Computed values

crystal & space group & method & result \\
\hline
CsLiBa$_{2}$I$_{6}$ & No. 146 & r2SCAN+rVV10 & Cs 5p PDOS per atom integrated over occupied states 6.0; occupied Cs 5p band centre relative to the VBM -7.01 eV; Ba 5p PDOS per atom integrated over occupied states 6.0; occupied Ba 5p band centre relative to the VBM -11.98 eV; I 5p PDOS per atom integrated over occupied states 5.7; occupied I 5p band centre relative to the VBM -0.74 eV \\
Cs2KGa3F12 & R-3m & r2SCAN shifted to the HSE06 gap & static refractive index n(0) 1.45; high-frequency dielectric constant ε$_{∞}$ 2.10; refractive index n (λ = 589 nm) 1.46; birefringence in the long-wavelength limit 0.011; Δn(589 nm) 0.012; Abbe number V$_{d}$ 97 \\
BaAu$_{2}$SiTe$_{4}$ & No. 121 & r2SCAN+rVV10 & E$_{f}$ -0.50 eV/atom \\
K3Pb2NpSe6 & C2/m & r2SCAN+rVV10 & distance between the nearest neptunium and selenium atoms 2.82 Å; distance between the nearest lead and selenium atoms 3.03 Å; distance between the nearest potassium and selenium atoms 3.25 Å \\
C$_{19}$H$_{15}$NO$_{3}$S & No. 2 & r2SCAN+rVV10 shifted to the HSE06 gap & n (λ = 589 nm, E at 29° to a) 1.62; refractive index at 589 nm at 26° to the c axis 2.30; index of refraction at 589 nm along a principal axis tilted 25° from b 2.46 \\
CsRb2VO4 & Pmn21 & r²SCAN & hole effective mass along a 5.8 m_0; effective hole mass parallel to b 13 m_0; hole mass parallel to the c-axis 27 m_0 \\
MgCd2ZnSe4 & I-4 & r2SCAN with spin–orbit coupling & valence-band Δ$_{SO}$ 0.36 eV; hole-band spin splitting 0.00 meV; valence-band spin-splitting strength α$_{v}$ 0.06 eV Å; conduction band spin-splitting energy 0.00 meV \\
C$_{13}$H$_{9}$FN$_{4}$O$_{4}$ & No. 2 & r2SCAN+rVV10 & conduction-band effective mass at 12° from [110] 5.0 m_0; conduction-band effective mass at 6° from [1$\bar{1}$0] 7.8 m_0; electron mass 7° off the ab-plane normal 37 m_0 \\